Simulation summary

We ran DD-PBE0 on HSE06 geometries on a substitutional iridium impurity in Si (charge 0, spin 1/2, about C3v symmetry, nucleus: Si with 1 Ir at 2.31 Å and 3 Si at 2.35 to 2.39 Å, 2.31 Å from the atom with the most spin, mean of 3 alike) and found that its spin density integrated over the atom's Voronoi cell is 0.047 electrons.